Task: estimate the r²SCAN+SOC result for Si substituting for Al in Nb6PtAl (Pm-3) (1 in 4).
Answer: ΔE<sub>sub</sub> -0.49 eV

Task: estimate the MACE-MPA-0 (machine-learned potential) result for a Nb-on-Ta substitution (next to 2 Ta and 6 W) in W<sub>13</sub>Ta<sub>3</sub> (Amm2) (1 out of 6).
Answer: ΔE<sub>sub</sub> 0.11 eV

Task: estimate the MACE-MPA-0 (machine-learned potential) result for a Pt-on-Ir substitution in ZnIrMg<sub>4</sub> (I4/mcm) (1 out of 8).
Answer: ΔE<sub>sub</sub> -0.85 eV

Q: What does r²SCAN+rVV10 give for a Co-on-As substitution (site 1 of 2) in monoclinic arsenic triselenide (P2<sub>1</sub>/c) (1 out of 16)?
A: The ΔE<sub>sub</sub> is 1.23 eV.

Q: What does r²SCAN give for a Ru-on-Sn substitution in stannite SnHgCu<sub>2</sub>Se<sub>4</sub> (1 out of 5)?
A: The ΔE<sub>sub</sub> is 1.41 eV.

Q: What does vdW-DF3-opt2 give for a Hg-on-Zn substitution in ZnCu<sub>2</sub>Zr<sub>2</sub> (P4/mbm) (1 out of 6) (remark: doubtful: it includes the strain energy of another functional's geometry)?
A: The ΔE<sub>sub</sub> is -0.18 eV.

Task: estimate the HSE result for a Pt-on-Ir substitution (site 2 of 2) in Ir<sub>2</sub>SrP<sub>2</sub> (P3<sub>2</sub>) (1 out of 18).
Answer: ΔE<sub>sub</sub> 0.57 eV

Q: What does optB88-vdW give for a Mg-on-Ge substitution in Hf<sub>3</sub>Ge<sub>2</sub> (P4/mbm) (1 out of 12) (remark: doubtful: it includes the strain energy of another functional's geometry)?
A: The ΔE<sub>sub</sub> is 2.51 eV.

Q: What does GGA-PBEsol give for a Cu-on-Ti substitution in A15 IrTi<sub>3</sub> (1 out of 24)?
A: The ΔE<sub>sub</sub> is 0.48 eV.

Task: estimate the GGA-PBEsol result for a S-on-O substitution (site 7 of 8) in Ti<sub>4</sub>La<sub>3</sub>CaO<sub>12</sub> (Pm) (1 out of 24).
Answer: ΔE<sub>sub</sub> 4.46 eV

Task: estimate the HSE result for Co substituting for Ni in SrCuNiP2 (I-4m2) (1 in 5).
Answer: ΔE<sub>sub</sub> 1.12 eV

Q: What does PET-OMat-S (machine-learned potential) give for a Zn-on-Fe substitution in NiCo<sub>8</sub>Fe (Pm) (1 out of 4)?
A: The ΔE<sub>sub</sub> is 0.02 eV.

Q: What does r²SCAN give for a Zn-on-Li substitution (site 3 of 3) in NbLi<sub>2</sub>O<sub>3</sub> (C2/m) (1 out of 12)?
A: The ΔE<sub>sub</sub> is 2.99 eV.

Q: What does HSE give for a Zn-on-Ga substitution (site 2 of 3) in Ga<sub>4</sub>Pt<sub>3</sub>IrLa<sub>2</sub> (C222) (1 out of 12) (remark: doubtful: it includes the strain energy of another functional's geometry)?
A: The ΔE<sub>sub</sub> is 0.53 eV.

Q: What does GGA-PBEsol give for a S-on-N substitution (next to 3 V and 3 Zr) in VTi<sub>2</sub>Zr<sub>2</sub>N<sub>5</sub> (R3m) (1 out of 20)?
A: The ΔE<sub>sub</sub> is 1.51 eV.

Q: What does PET-MAD-S 1.6 (machine-learned potential) give for an Al-on-Sn substitution (site 2 of 3) in Sn<sub>7</sub>Ir<sub>5</sub> (I4mm) (1 out of 21)?
A: The ΔE<sub>sub</sub> is -0.62 eV.

Task: estimate the r²SCAN result for Hf substituting for Zr in CrB-type ZrAl (Cmcm) (1 in 12).
Answer: ΔE<sub>sub</sub> 0.16 eV

Q: What does SevenNet-0 (machine-learned potential) give for Zn substituting for Co in Co3NiAs3S5 (R3) (1 in 6)?
A: The ΔE<sub>sub</sub> is 0.86 eV.

Task: estimate the HSE result for Se substituting for Sb (site 1 of 3) in Ga7As4Sb3 (P1) (1 in 6) (remark: doubtful).
Answer: ΔE<sub>sub</sub> 0.12 eV

Task: estimate the GGA-PBEsol result for a Sn-on-Te substitution in B8 magnesium telluride (1 out of 36) (remark: doubtful).
Answer: ΔE<sub>sub</sub> 2.97 eV

Q: What does optB86b-vdW give for Sn substituting for In in a sheet of InS (1 in 18) (remark: doubtful: it includes the strain energy of another functional's geometry)?
A: The ΔE<sub>sub</sub> is 1.14 eV.

Task: estimate the HSE result for a Mo-on-W substitution (next to 2 Se and 4 Te) in a sheet of ordered WSe<sub>0.5</sub>Te<sub>1.5</sub> (1 out of 12) (remark: doubtful: it includes the strain energy of another functional's geometry).
Answer: ΔE<sub>sub</sub> -0.55 eV

Task: estimate the GGA-PBEsol result for a Si-on-Ti substitution in δ′-dititanium nitride (I4<sub>1</sub>/amd) (1 out of 20).
Answer: ΔE<sub>sub</sub> 2.77 eV

Q: What does MACE-MPA-0 (machine-learned potential) give for Au substituting for Fe in FeAl (Pm-3m) (1 in 16)?
A: The ΔE<sub>sub</sub> is 0.16 eV.

Q: What does HSE give for a Ge-on-In substitution (next to 4 As) in Ga<sub>5</sub>In<sub>2</sub>P<sub>2</sub>As<sub>5</sub> (P1) (1 out of 4) (remark: doubtful: it includes the strain energy of another functional's geometry)?
A: The ΔE<sub>sub</sub> is 1.50 eV.

Q: What does r²SCAN give for In substituting for Zn (site 1 of 2) in Mg8LaZn4 (I4/mmm) (1 in 16)?
A: The ΔE<sub>sub</sub> is -0.22 eV.

Q: What does vdW-DF3-opt2 give for an Au-on-Ag substitution (10-fold site) in Ag<sub>3</sub>Te<sub>2</sub> (P2) (1 out of 18) (remark: doubtful: it includes the strain energy of another functional's geometry)?
A: The ΔE<sub>sub</sub> is 0.15 eV.

Task: estimate the r²SCAN result for a Hg-on-Zn substitution in ZnCu<sub>6</sub> (R-3) (1 out of 4).
Answer: ΔE<sub>sub</sub> 0.98 eV

Q: What does SCAN+rVV10 give for a Nb-on-Ti substitution (site 4 of 4) in ordered Hf<sub>0.25</sub>Zr<sub>0.5</sub>Ti<sub>1.25</sub>N (Pmm2) (1 out of 15) (remark: doubtful: it includes the strain energy of another functional's geometry)?
A: The ΔE<sub>sub</sub> is 0.61 eV.

Q: What does r²SCAN+rVV10 give for an Al-on-Mo substitution in molybdenum diarsenide (C2/m) (1 out of 12)?
A: The ΔE<sub>sub</sub> is 1.48 eV.

Task: estimate the GGA-PBEsol result for a W-on-Nb substitution in AlCoNb (I4mm) (1 out of 9).
Answer: ΔE<sub>sub</sub> 0.33 eV

Q: What does GGA-PBEsol give for a C-on-N substitution in NbSrNO<sub>2</sub> (P4mm) (1 out of 8) (remark: doubtful)?
A: The ΔE<sub>sub</sub> is 4.15 eV.